Computed values

Calculations on B2 Mo₀.₅W₀.₅ with LDA yield a bulk modulus of 314 GPa. With EAM (force field), we obtain for TaW5 (C2/m) a bulk modulus of 286 GPa. With PET-OMat-S (machine-learned potential), we obtain for Cs3KSc4Te8 (Imm2) a bulk modulus of 29 GPa. With SevenNet-l3i5 (machine-learned potential), we obtain for Sr₂ZrPbO₆ (No. 146) a bulk modulus of 116 GPa. With PET-OMAD-S (machine-learned potential), we obtain for AgIn₄ (No. 87) a bulk modulus of 50 GPa. Calculations on Ca₄BiSb₃Se₈F₄ (No. 107) with SevenNet-l3i5+D3(BJ) (machine-learned potential) yield a bulk modulus of 58 GPa. Calculations on GaAlBP₃ (No. 1) with r2SCAN yield a bulk modulus of 107 GPa. With PET-OMat-S (machine-learned potential), we obtain for TaCo₂Al₅ (No. 139) a bulk modulus of 141 GPa. Calculations on MgCu₂SiS₂Se₂ (No. 42) with PBEsol yield a bulk modulus of 76 GPa. Calculations on NbW4Mo5 (P4/mmm) with PBEsol yield a bulk modulus of 288 GPa. Calculations on Ta3W4 (I4/mmm) with PET-MAD-S 1.6 (machine-learned potential) yield a bulk modulus of 189 GPa. With PBEsol, we obtain for Ta₂Pd (No. 129) a bulk modulus of 218 GPa. With MACE-MPA-0 (machine-learned potential), we obtain for Pt3AgO6 (Cmmm) a bulk modulus of 165 GPa. With r2SCAN, we obtain for CuAlSTe (No. 9) a bulk modulus of 69 GPa. With PET-OMat-S (machine-learned potential), we obtain for KMg3ZnBi3 (R3m) a bulk modulus of 23 GPa. With LDA, we obtain for CaGaBSnO₆ (No. 146) a bulk modulus of 113 GPa.